First-principles data

Q: What does SCAN give for rhombohedral ordered In$_{0.5}$Al$_{0.5}$P$_{0.5}$Sb$_{0.5}$ [R3m, No. 160]?
A: The DOS near E$_F$ (about ±0.2 eV) is 0.037 states/eV per atom.

Q: What does hybrid DFT (HSE06) give for V2CoSi2 [Immm]?
A: The DOS near E$_F$ (about ±0.2 eV) is 0.469 states/eV per atom.

Q: What does WC give for Ca2RhNiGe2 [P-4m2]?
A: The DOS near E$_F$ (about ±0.2 eV) is 0.903 states/eV per atom.

Task: estimate the DFT (r2SCAN) result for hexagonal Sr$_2$NiCuSb$_2$ [P-6m2, No. 187] (+2.4% equibiaxial strain in (0001), other strain components zero).
Answer: DOS near E$_F$ (about ±0.2 eV) 0.648 states/eV per atom, total energy per atom referenced to zero strain 15.28 meV atom⁻¹ and ⟨σ$_∥$⟩ (tension positive) 3.656 GPa

Task: estimate the DFT (r2SCAN) result for orthorhombic V$_5$Fe [Cmmm, No. 65].
Answer: DOS near E$_F$ (about ±0.2 eV) 0.974 states/eV per atom

Task: estimate the hybrid DFT (HSE06) result for cubic HfMnCoRh [F-43m, No. 216].
Answer: DOS near E$_F$ (about ±0.2 eV) 0.280 states/eV per atom, spin polarization around the Fermi energy 51.46 %, VRH shear modulus G 65.00 GPa, Hill-averaged Young's modulus 171.0 GPa, elastic tensor component C$_{11}$ 205.1 GPa and elastic tensor component C$_{12}$ 129.4 GPa

Q: What does LDA (VWN)+SOC give for trigonal PtAu$_2$ [P-3m1, No. 164]?
A: The DOS near E$_F$ (about ±0.2 eV) is 0.446 states/eV per atom and the mean Fermi velocity ⟨v$_F$⟩ is 7.250 10⁵ m/s.

Task: estimate the hybrid DFT (HSE06) result for cubic Mn$_2$FePb [F-43m, No. 216] (remark: not the ground state).
Answer: DOS near E$_F$ (about ±0.2 eV) 0.429 states/eV per atom, spin polarization around the Fermi energy -44.13 %, elastic tensor component C$_{11}$ -41.37 GPa, elastic tensor component C$_{12}$ 47.70 GPa, elastic tensor component C$_{44}$ 19.33 GPa and highest spin magnetic moment among all atomic sites 4.441 Bohr magnetons

Task: estimate the hybrid DFT (HSE06) result for Ta3ZrW2 [P4/mmm] (+2% uniaxial strain along [001]).
Answer: DOS near E$_F$ (about ±0.2 eV) 0.774 states/eV per atom, total energy per atom referenced to zero strain 3.919 meV atom⁻¹ and longitudinal stress in uniaxial tension (+) or compression (−) 3.458 GPa

Task: estimate the DFT (r2SCAN) result for La6In2NO [Fm-3m] (remark: doubtful).
Answer: DOS near E$_F$ (about ±0.2 eV) 0.476 states/eV per atom

Task: estimate the r2SCAN+rVV10 result for 1T-ZrTe$_2$ (uniaxial ε_[1-100] = +4.5%, ε$_⊥$ = 0).
Answer: DOS near E$_F$ (about ±0.2 eV) 0.176 states/eV per atom and mean Fermi velocity ⟨v$_F$⟩ 3.317 10⁵ m/s

Task: estimate the DFT (PBEsol) result for orthorhombic WCu [Pmmn, No. 59].
Answer: DOS near E$_F$ (about ±0.2 eV) 0.443 states/eV per atom, mean Fermi velocity ⟨v$_F$⟩ 5.150 10⁵ m/s, direction-averaged Drude plasma frequency 5.366 eV and product of resistivity and electron mean free path, averaged over directions 10.46 10⁻¹⁶ Ω m²

Q: What does DFT (r2SCAN) give for cubic IrCd$_2$ [Fm-3m, No. 225]?
A: The DOS near E$_F$ (about ±0.2 eV) is 0.404 states/eV per atom, the mean Fermi velocity ⟨v$_F$⟩ is 6.422 10⁵ m/s, the direction-averaged Drude plasma frequency is 5.128 eV and the product of resistivity and electron mean free path, averaged over directions is 14.70 10⁻¹⁶ Ω m².

Task: estimate the DFT (PBEsol) result for tetragonal ZrCdAg$_2$ [I-4m2, No. 119].
Answer: DOS near E$_F$ (about ±0.2 eV) 0.408 states/eV per atom, mean Fermi velocity ⟨v$_F$⟩ 4.920 10⁵ m/s, VRH shear modulus G 32.82 GPa, Hill-averaged Young's modulus 90.00 GPa, direction-averaged Drude plasma frequency 3.889 eV and product of resistivity and electron mean free path, averaged over directions 17.42 10⁻¹⁶ Ω m²

Task: estimate the hybrid DFT (HSE06) result for monoclinic ordered Si$_{2.5}$Ge$_{1.5}$C [Cm, No. 8].
Answer: DOS near E$_F$ (about ±0.2 eV) 0.050 states/eV per atom

Task: estimate the HISS+SOC result for Ag3Rh [P63/mmc].
Answer: DOS near E$_F$ (about ±0.2 eV) 0.269 states/eV per atom